Computed values

Formula & Symmetry & Case & Theory & Result & experiment \\
\hline
tetragonal V₂SrKO₅F & #123 & - & DFT (r2SCAN) & maximum atomic magnetic moment μ_max 0.76 Bohr magnetons; spontaneous magnetization 0.00 T; magnitude of the spin polarisation P at the Fermi energy 0.00 %; magnetic energy difference ΔE = E_other − EFM (lowest-energy other order) -56 meV per magnetic atom & - \\
rhombohedral MoNaO₂ & #166 & - & r²SCAN+U & energy lowering from the trial's own spin structure to the most stable one found, whether collinear or non-collinear 0.0 meV per magnetic atom; energy lowering due to spin noncollinearity with the structure frozen 16.4 meV per magnetic atom; energy lowering from the most stable collinear to a non-collinear spin structure 0.0 meV per magnetic atom; noncoplanar stabilization energy relative to the most stable coplanar or collinear spin configuration 0.0 meV per magnetic atom; EFM − E_min (minimum over collinear and non-collinear orders) 121 meV per magnetic atom; magnetization allowing for noncollinear spins 0.00 T & - \\
orthorhombic Cu₂NbHf & #49 & - & DFT (r2SCAN) & mean atomic volume 15.7 Å3/atom & - \\
orthorhombic Ni₃Mn₂Si₃ & #63 & treated as non-magnetic & DFT (r2SCAN) & E_f -0.27 eV atom⁻¹ & - \\
CuCdNb4Br4F24 & P-1 & (001) surface & r²SCAN+rVV10 & ionization energy 8.10 eV & - \\
O-AlNbTi₂ & - & - & DFT (r2SCAN) & modulus of elasticity in shear 62 GPa; E 161 GPa & - \\
cubic FeLi₂Ge & #216 & - & DFT (r2SCAN) & mean atomic volume 13.3 Å3/atom & - \\
NaSr7Ti4V4N16 & Cm & - & DFT (r2SCAN) & density 4.64 g/cm³; ΔE vs. competing phases 60 meV/atom; cohesive energy 5.39 eV atom⁻¹; density of states at the Fermi level 0.05 per eV per atom & - \\
monoclinic vanadium pentoxide (V₂O₅) & #12 & - & hybrid DFT (HSE06) & calculated band gap 3.60 eV & V2O5 (Pmmn): band gap = 2.23 eV \\
L12 Ni₃Ge & #221 & double counting: fixed, bands: pbesol, kelvin: 600 & PBEsol+DMFT at 600 K with a fixed double counting, paramagnetic & DMFT-calculated electronic gap of the paramagnet 0.0 eV; mass enhancement m*/m from DFT+DMFT 1.57; DMFT electronic specific heat coefficient per formula unit 7.9 mJ/(mol K²); largest long-lived local moment along one axis in paramagnetic DMFT 0.09 Bohr magnetons; largest equal-time local moment along one axis in DMFT 1.00 Bohr magnetons & - \\
trigonal aluminum selenide (Al₂Se₃) & #156 & - & r²SCAN+rVV10 & density 4.21 g/cm³; cohesive energy 4.09 eV atom⁻¹ & Al2Se3 (defect wurtzite, P63mc): density = 3.91 g/cm³; Al2Se3 (phase not stated): cohesive energy = 3.93 eV per atom (heats of formation) \\
BaCu2S2 & I41/amd & (001) surface & DFT (r2SCAN) & ionization energy 4.16 eV & - \\
Mg3B6C8 & C2/c & - & DFT (r2SCAN) & density 2.43 g/cm³; cohesive energy 6.24 eV atom⁻¹ & - \\
tetragonal aluminum phosphate (AlPO₄) & #87 & - & DFT (r2SCAN) & E_f -2.54 eV atom⁻¹ & AlPO4 (hexagonal, P3121): formation enthalpy = -1734 kJ/mol, or -2.995 eV/atom (298.15 K) \\
triclinic Rh₁₃La₈C₆ & #1 & treated as non-magnetic & DFT (r2SCAN) & density 8.68 g/cm³; cohesive energy 5.91 eV atom⁻¹; density of states at the Fermi level 0.495 per eV per atom & - \\
Ta8MnB18 & R-3m & - & DFT (r2SCAN) & maximum atomic magnetic moment μ_max 3.50 Bohr magnetons; spontaneous magnetization 0.00 T; magnitude of the spin polarisation P at the Fermi energy 0.00 %; magnetic energy difference ΔE = E_other − EFM (lowest-energy other order) -76 meV per magnetic atom & - \\